DFT results

crystal & symmetry & system & theory & distance between the film's outermost nuclei other than H [Å] & shortest distance between two atoms other than H [Å] \\
\hline
GeSi$_3$(11$\bar{2}$0) slab & R3m, No. 160 & 11.6 Å thick hydrogen-passivated film & PBEsol & 9.734 & 2.339 \\
Si$_3$Ge$_2$Sn(11$\bar{2}$0) slab & P3m1, No. 156 & 4.0 Å thick hydrogen-passivated film & PBEsol & 2.174 & 2.343 \\
diamond cubic Si & Fd-3m & (111) surface, 15.7 Å film, hydrogen-capped & PBEsol & 13.29 & 2.348 \\
diamond-cubic Ge & Fd-3m & (001) surface, 17.3 Å film, hydrogen-capped & PBE & 15.71 & 2.472 \\
3C-silicon carbide(110) slab & F$\bar{4}$3m, No. 216 & 7.7 Å thick hydrogen-passivated film & r2SCAN & 6.127 & 1.864 \\
SnGe$_3$(11$\bar{2}$0) slab & P3m1, No. 156 & 4.2 Å thick hydrogen-passivated film & PBE & 2.171 & 2.459 \\
SiGe & C2/m & (001) surface, 13.4 Å film, hydrogen-capped & PBEsol & 13.12 & 2.353 \\
SnSi$_5$(11$\bar{2}$0) slab & P3m1, No. 156 & 8.0 Å thick hydrogen-passivated film & r2SCAN & 6.366 & 2.343 \\
Ge$_5$Si(100) slab & Imm2, No. 44 & 6.1 Å thick hydrogen-passivated film & PBE & 3.973 & 2.413 \\
Si$_2$GeSn(100) slab & Pmma, No. 51 & 4.0 Å thick hydrogen-passivated film & LDA & 2.070 & 2.333 \\
SnGe5 & Imm2 & (010) surface, 6.2 Å film, hydrogen-capped & PBEsol & 4.196 & 2.437 \\
SnSi$_3$(10$\bar{1}$0) slab & P$\bar{3}$m1, No. 164 & 7.0 Å thick hydrogen-passivated film & PBE & 4.857 & 2.355 \\
SnSi2Ge3 & P3m1 & (11-20) surface, 8.0 Å film, hydrogen-capped & LDA & 6.395 & 2.366 \\
C & R-3 & (10-11) surface, 13.4 Å film, hydrogen-capped & PBEsol & 12.52 & 1.455 \\
SnGe$_2$(11$\bar{2}$0) slab & P3m1, No. 156 & 8.6 Å thick hydrogen-passivated film & PBE & 6.542 & 2.474 \\
hexagonal diamond tin(0001) slab & P6$_3$/mmc, No. 194 & 11.4 Å thick hydrogen-passivated film & r2SCAN & 8.451 & 2.821 \\
wurtzite GeC & P63mc & (10-10) surface, 8.4 Å film, hydrogen-capped & PBE & 6.529 & 1.978 \\
SiSn(11$\bar{2}$0) slab & P3m1, No. 156 & 8.5 Å thick hydrogen-passivated film & PBE & 6.990 & 2.389 \\
SnSiGe2 & P3m1 & (11-20) surface, 8.3 Å film, hydrogen-capped & PBE & 6.488 & 2.428 \\
Ge$_2$Si(100) slab & Pmn2$_1$, No. 31 & 5.9 Å thick hydrogen-passivated film & LDA & 3.923 & 2.371 \\
zinc-blende tin carbide(110) slab & - & 9.0 Å thick hydrogen-passivated film & PBE & 7.173 & 2.177 \\
Ge2Si3 & C2/m & (001) surface, 16.0 Å film, hydrogen-capped & PBEsol & 15.18 & 2.334 \\
Si$_5$C(100) slab & I$\bar{4}$m2, No. 119 & 7.1 Å thick hydrogen-passivated film & r2SCAN & 5.605 & 1.904 \\
GeSi$_5$(100) slab & Imm2, No. 44 & 5.8 Å thick hydrogen-passivated film & r2SCAN & 3.864 & 2.342 \\